Computed values

crystal  symmetry  method  result  expt.
Hf2ZrSiO8  Pmm2  PBEsol  ρ 8.008 g/cm³; mean nearest-neighbour distance 1.978 Å; lattice parameter a 3.452 Å; cell parameter along the b axis 3.468 Å; c lattice constant 10.47 Å; average distance from the Si site to its 4 nearest neighbors 1.906 Å  -
NaO  P4/mmm  r2SCAN  ρ 3.170 g/cm³; mean nearest-neighbour distance 2.240 Å; lattice parameter a 3.020 Å; c lattice constant 2.240 Å; shortest interatomic distance involving Na 2.240 Å  NaO (hexagonal, P-62m): density 2.6 g/cm³
Ba3SrO4  Pm-3m  PBE  ρ 5.649 g/cm³; mean nearest-neighbour distance 2.746 Å; lattice parameter a 5.492 Å; average distance from the Ba site to its 6 nearest neighbors 2.746 Å  -
Sr2BN2Cl  R-3m  PBEsol  ρ 3.411 g/cm³; mean nearest-neighbour distance 2.024 Å; lattice parameter a 4.056 Å; c lattice constant 25.58 Å; average distance from the Cl site to its 6 nearest neighbors 3.135 Å  Sr2BN2Cl (orthorhombic): density 3.48 g/cm³ (X-ray density)
AlB7N6Sb2  Pm  PBE+D3(BJ)  ρ 3.420 g/cm³; mean nearest-neighbour distance 1.625 Å; lattice parameter a 4.241 Å; cell parameter along the b axis 2.599 Å; c lattice constant 18.95 Å; conventional-cell β 90.98 degrees  -
Fe2Co2MnNi  P4/mmm  PBE  ρ 8.100 g/cm³; mean nearest-neighbour distance 2.459 Å; lattice parameter a 2.879 Å; c lattice constant 8.488 Å; average distance from the Mn site to its 14 nearest neighbors 2.664 Å  -
InGa5Al2P8  Cm  PBE  ρ 3.691 g/cm³; mean nearest-neighbour distance 2.390 Å; lattice parameter a 26.73 Å; cell parameter along the b axis 3.923 Å; c lattice constant 6.790 Å; conventional-cell β 104.7 degrees  -
CuAl  P-6m2  PBE  ρ 5.477 g/cm³; mean nearest-neighbour distance 2.598 Å; lattice parameter a 2.787 Å; c lattice constant 4.079 Å; average distance from the Cu site to its 12 nearest neighbors 2.693 Å  CuAl (η, C2/m): density 5.31 g/cm³